amorphous Ga-Zn oxide (Ga:Zn = 1:1), Zn atom (bonded to 4 O at 1.94 to 2.06 Å), defect-free, quenched sample 5 / r2SCAN meta-GGA (remark: such values missed their lab check; a learned potential made the glass; the sign means little, as η is near 1) / zinc-67 quadrupolar coupling C_Q: -18.3 MHz / η_Q: 0.98
amorphous indium-zinc oxide (1:2 In:Zn), Zn atom (bonded to 4 O; 3.32 Å from the defect) at interstitial H (charge -1; as a hydroxyl; nearest metals Zn at 2.7 Å, In at 2.7 Å, Zn at 2.8 Å, Zn at 3.1 Å and Zn at 3.1 Å) / r2SCAN meta-GGA (remark: such values missed their lab check; a learned potential made the glass; it may ionize in a larger cell; metals trap two of the electrons, and in HSE06 such forms are almost never as stable as charge +1; includes a lasting rearrangement of the glass; the sign means little, as η is near 1) / zinc-67 quadrupolar coupling C_Q: -10.4 MHz / η_Q: 0.94
amorphous gallium-zinc oxide (1:5 Ga:Zn), Zn atom (bonded to 4 O at 1.93 to 1.99 Å), sample 3, generated by quenching, no defect introduced / HSE06 on r2SCAN geometries (remark: such values missed their lab check; a learned potential made the glass; the sign means little, as η is near 1) / zinc-67 quadrupolar coupling C_Q: 14.3 MHz
amorphous indium-zinc oxide (1:5 In:Zn), Zn atom (bonded to 4 O; 2.98 Å from the defect) at an O vacancy with one H 3.5 Å away (charge -1; as H on metal; the missing O was bonded to 1 In and 3 Zn; the metals nearest to the vacant site are In at 1.6 Å, Zn at 1.9 Å, Zn at 2.6 Å, Zn at 2.6 Å and Zn at 3.0 Å) / r2SCAN meta-GGA (remark: such values missed their lab check; a learned potential made the glass; metals trap two of the electrons, and in HSE06 such forms are almost never as stable as charge +1; includes a lasting rearrangement of the glass) / zinc-67 quadrupolar coupling C_Q: -22.6 MHz / η_Q: 0.53
amorphous phase of In-Ga-Zn-O with 1:3:6 cation stoichiometry, Zn atom (bonded to 4 O; 3.73 Å from the defect) at an O vacancy (charge +2; the missing O was bonded to 1 Ga and 3 Zn; nearest metals Zn at 2.0 Å, Zn at 2.5 Å, Zn at 2.8 Å, Zn at 2.8 Å and Ga at 3.0 Å) / LAK on r2SCAN geometries (remark: such values missed their lab check; a learned potential made the glass; includes a lasting rearrangement of the glass) / zinc-67 quadrupolar coupling C_Q: -21.0 MHz
amorphous In-Zn oxide (In:Zn = 1:3), Zn atom (bonded to 5 O; 3.10 Å from the defect) at an O vacancy holding one H (charge -1; as H on metal; the missing O was bonded to 1 In and 3 Zn; nearest metals Zn at 1.9 Å, Zn at 2.0 Å, Zn at 2.1 Å, In at 2.2 Å and Zn at 3.1 Å) / HSE06 on r2SCAN geometries (remark: such values missed their lab check; a learned potential made the glass; it may ionize in a larger cell; metals trap two of the electrons, and in HSE06 such forms are almost never as stable as charge +1) / zinc-67 quadrupolar coupling C_Q: -29.8 MHz
amorphous gallium-zinc oxide (1:2 Ga:Zn), Zn atom (bonded to 4 O at 1.99 to 2.13 Å), sample 5, generated by quenching, no defect introduced / r2SCAN meta-GGA (remark: such values missed their lab check; a learned potential made the glass) / zinc-67 quadrupolar coupling C_Q: 25.9 MHz / η_Q: 0.47
amorphous In-Ga-Zn oxide (In:Ga:Zn = 5:1:6), Zn atom (bonded to 4 O; 3.21 Å from the defect) at interstitial H (charge -1; as a hydroxyl; nearest metals Zn at 2.6 Å, In at 2.7 Å, Ga at 2.8 Å, Zn at 2.8 Å and In at 2.8 Å) / r2SCAN meta-GGA (remark: such values missed their lab check; a learned potential made the glass; it may ionize in a larger cell; metals trap two of the electrons, and in HSE06 such forms are almost never as stable as charge +1) / zinc-67 quadrupolar coupling C_Q: 24.5 MHz / η_Q: 0.67